## LiHf2Ta3P6 (P6_3/mcm, hexagonal), (10-12) surface
r²SCAN results
work function: 4.08 eV

## ThOsSb3 (Pbcm, orthorhombic)
r²SCAN results
computed band gap: 0.00 eV

## Y2O2(O2) (C2/m, monoclinic)
HSE results
lattice thermal conductivity along a at 300 K by the Boltzmann equation in HSE06: 17.56 W/(m K)
lattice thermal conductivity along b at 300 K by the Boltzmann equation in HSE06: 17.82 W/(m K)
lattice thermal conductivity along c at 300 K by the Boltzmann equation in HSE06: 15.25 W/(m K)
free path beyond which half of the heat is carried at 300 K by the Boltzmann equation in HSE06: 43.2 nm
mean lattice thermal conductivity with one isotope of each element at 300 K by the Boltzmann equation in HSE06: 16.94 W/(m K)
share of the heat-carrying phonons' scattering that is by four-phonon collisions at 300 K by the Boltzmann equation in HSE06: 3.3 %

## MgZn3Sb4 (P2_1, monoclinic)
r²SCAN+rVV10 results
formation energy: -0.12 eV per atom

## Sc2OsC2 (Pnma, orthorhombic)
r²SCAN+rVV10 results
density: 7.47 g/cm³
energy above competing phases: -11 meV/atom
cohesive energy: 7.06 eV/atom
states at Fermi level: 0.50 per eV per atom

## SrSc2O4 (Pnma)
r²SCAN results
shear modulus: 90 GPa
Young's modulus: 227 GPa

## Cs2SnO3 (C2/m), (110) surface
r²SCAN results
surface energy: 0.24 J/m²

## SrZnOTe (P6_3mc, hexagonal)
r²SCAN results
density: 5.26 g/cm³
energy above competing phases: 25 meV/atom
cohesive energy: 3.89 eV/atom